DFT (LDA) run on Ga1 Y1 Zr2 in Cmcm, No. 63 (remark: doubtful: it includes the strain energy of another functional's geometry) finished: formation energy = -0.34 eV/atom
DFT (PBEsol) run on Hf1 In2 Mn1 S6 Ti1 in C2, No. 5 finished: formation energy = -0.97 eV/atom